Computed values

| compound | case | method | remark | cluster binding energy per atom vs. separated adatoms on the surface (positive = bound) [eV] | detachment energy of one atom to an isolated adatom [eV] | energy per atom relative to the bulk metal [eV] | average energy per atom needed to remove all atoms of the cluster from the surface to vacuum as free atoms [eV] |
|---|---|---|---|---|---|---|---|
| W_3 on clean TiN(100) | lowest form found, unreacted with the surface | r2SCAN+rVV10 | this method missed its lab check | 1.79 | 2.63 | 3.29 | 5.06 |